Simulation summary

amorphous oxide of In and Zn in the atomic ratio 1:1, O atom (bonded to 3 In; to 3 In and 1 Zn without the defect; 2.71 Å from the defect) at interstitial H (charge +1; as a hydroxyl; nearest metals Zn at 2.5 Å, Zn at 2.5 Å, In at 2.7 Å, In at 3.0 Å and In at 3.0 Å)
functional: r2SCAN
remark: such values missed their lab check; a learned potential made the glass
nuclear quadrupole coupling constant C_Q of ¹⁷O: 5.18 MHz
ηQ: 0.24

orthorhombic Sb2S3, N interstitial, each chemical potential set to the energy per atom of the pure element
functional: HSE06
remark: a lower state may be missing; not checked against measurements
defect formation energy E^f for a mid-gap Fermi level: 2.12 eV
q minimizing the formation energy E_f(q) at EF = Eg/2 above the VBM: -1 e
formation energy at the VBM for charge state +4: 0.36 eV
formation energy at the VBM for charge state +3: 0.79 eV
formation energy at the VBM for charge state -1: 3.04 eV
formation energy at the VBM for charge state -3: 5.71 eV

the reaction CH3CCH2* → CH2CCH2* + H* on Al/Cu-terminated η2-CuAl(001) (axes b < c < a)
functional: rev-vdW-DF2
length of the breaking C-H bond in the transition state: 1.59 Å
ν_imag of the transition state (magnitude, slab frozen): 1076 cm-1
transition-state net Bader charge of the adsorbate: -1.50 e
ZPE correction to Ea,fwd: -0.16 eV

β-Si3N4 (P63/m), Al on Si's site next to Hf on Si's site, charge 0, spin 1/2, about Cs symmetry, nucleus: Si with 4 N at 1.69 to 1.77 Å, 3.39 Å from the atom with the most spin, mean of 2 alike
functional: DD-PBE0 on HSE06 geometries
remark: the isotropic part lacks core polarization
isotropic hyperfine interaction with the ²⁹Si nucleus: 4.63 MHz
A_dip(²⁹Si) (A∥ = A_iso + 2A_dip): -0.49 MHz

W (Pm-3n, cubic), I trapped at a vacancy, minimum-energy site among the crystallographically distinct W positions
functional: r2SCAN+rVV10 on rescaled r2SCAN geometries
remark: not checked against measurements; the small cell strains the interstitial, raising its energy
log10 of the vacancy concentration per host atom required to trap 50% of the I at 100 °C: -147.7
log10 of the vacancy concentration per host atom required to trap 50% of the I at 400 °C: -81.7
log10 of the vacancy concentration per host atom required to trap 50% of the I at 800 °C: -51.2

amorphous La2O3, reaction La-O + NH3 → La-NH2 + H-O of one molecule with one La-O bond, at one 2.46 Å bond picked as typical, with the attacked La bonded to 7 O, and the leaving O to 4 La at angles of 104°, 106° and 135° to the bond
functional: PBE0-D3(BJ) on r2SCAN+rVV10 geometries
remark: a learned potential made the glass
calculated Eg(Γ) before the molecule arrives: 5.51 eV
calculated supercell band gap at Γ with the unreacted molecule nearby: 5.54 eV

Ge(100)-p(2×2) (clean, buckled dimers), surface Ge atom (bonded to 3 Ge, and to Hf of the adsorbate; 0.2 Å below the adsorbate-free surface's top heavy atom; one of 2 alike) beside intact adsorbed Hf(NMe2)4, coverage 0.78 × 10¹⁴ cm⁻²
functional: r2SCAN+rVV10
shortest Ge–Ge bond: 2.47 Å
maximum Ge–Ge bond length: 2.53 Å
surface–adsorbate Ge–Hf bond length: 3.12 Å

Al2SbAs (P-4m2), Cl on As's site, an ordered alloy
functional: DD-RSH-CAM
shortest Cl–Al bond length, q = +2: 2.41 Å
Cl dopant offset from the lattice site at q = +2: 0.39 Å
shortest Cl–Al bond length, q = 0: 2.36 Å
Cl dopant offset from the lattice site at q = 0: 1.11 Å

oxygen-modified monolayer MoS2 with 5.7 O per nm², recoil ejection of SO2 from the surface, SO2 given 3.316 eV along the outward surface normal as one unit, bound to the surface by 2 S-O and 1 S-Mo bonds, S 1.18 Å beneath the top atom, 1.40 nm² cell, T = 0 K, one MD run
functional: r2SCAN molecular dynamics
remark: may be off, as the trajectory didn't conserve energy well
polar emission angle of SMoO6 on clearing the surface: 12 °
tangential translational energy of the SMoO6 fragment as it breaks free of the surface: 0.03 eV
internal (rotational + vibrational) kinetic energy of the ejected SMoO6 as it comes clear: 0.72 eV
total kinetic energy of the slab atoms at the moment the SMoO6 comes clear: 0.33 eV
largest slab-atom displacement at the moment the ejected SMoO6 comes clear: 0.76 Å

polar Pca2₁ phase of Hf0.5Zr0.5O2 with 12.5 cat.% Y and compensating vacancies on 3.12% of O sites, epitaxial constraint: polar phase (001), biaxial strain +2%, orientation of lowest energy for this phase, 1 SQS, Hf14Zr14Y4O62
functional: LDA
remark: not checked against measurements
pseudocubic short-axis length: 4.974 Å
median of the three pseudocubic lattice parameters: 5.137 Å
length of the longest pseudocubic cell edge: 5.299 Å

amorphous Ga-Zn oxide (Ga:Zn = 5:1), O atom (bonded to 3 Ga at 1.81 to 2.14 Å), defect-free, quenched sample 7
functional: r2SCAN with semicore states
remark: such values missed their lab check; a learned potential made the glass
nuclear quadrupole coupling constant C_Q of ¹⁷O: 3.54 MHz

hydroxylated α-Al2O3(0001), with 15.3 bridging OH per nm², reaction O-H* + WCl6 → O-WCl5* + HCl (first ligand exchange), 1.37 nm² cell
functional: r2SCAN+rVV10
remark: the saddle covers only a later part of the step
outward dipole change Δμ per cell (TS − initial surface): -1.74 e Å

bilayer of a-ZrO2 on top of a-SiO2, Si atom (bonded to 3 O at 1.63 to 1.68 Å and 1 Si at 2.58 Å; 1.4 Å from the defect's centre; 2.0 Å into the amorphous SiO2 from the interface) at an O vacancy (charge 0; 3.1 Å into the amorphous SiO2 from the interface) in a stack
functional: HSE06
remark: one small model of the interface
net charge on Si from ground-state IAO population analysis: 1.32 e

wurtzite AlN (P63mc), P on N's site, net spin 0 μB at charge +4 and 1 μB at charge +3
functional: DD-r2SCAN
remark: it has rearranged away from the named sites; the same atoms are lower as another defect; a lower electronic state was found; an unsure charge correction; such values missed their lab check
structural relaxation energy of the q = +4 state from the atomic positions of the q = +3 state: 1.40 eV
structural relaxation energy of the q = +3 state from the atomic positions of the q = +4 state: 2.77 eV

H-terminated 4H-SiC(0001) with one H bonded to every topmost Si, one impact of a neutral 25 eV Ar atom, θ = 0°, impact point 0.1 Å from the uppermost Si atom, impact parameter 0.10 Å to an H at +1.5 Å and 0.10 Å to an Si at 0 Å relative to the top, Ts = 0 K
functional: r2SCAN molecular dynamics
remark: one trajectory, not a mean
kinetic energy of the remaining atoms at the end of the simulation (287 fs): 4.30 eV
ΔE_pot at end of run (287 fs): 9.62 eV
time-integrated power lost through damping to the surrounding solid at the end of the 287 fs trajectory: 5.21 eV

Si–Si bond breaking by HF attack on Si(OH)3-SiH2F in water (cluster model for Si), microsolvated by 3 extra waters, 1 mol/L etchant, associative route
functional: LC-ωPBE-D3(BJ)/SMD//B3LYP-D4
remark: this method missed its lab check; the change with temperature is unreliable
per-bond log10 TST rate (rate in s⁻¹) for 1 M etchant at T = 80 °C: -3.0